Calculated properties

Calculations on a neutral Ga vacancy (site 3 of 3) in Ir6CoGa5 in Immm (24-atom cell) with OFR2 yield an electronic density of states near the Fermi level (within about 0.4 eV) of 0.492 states/eV per atom, a spin polarization ratio near the Fermi energy of -11.10 %, a total spin moment ms of the cell of 4.163 μ_B and a highest spin magnetic moment among all atomic sites of 1.700 μ_B.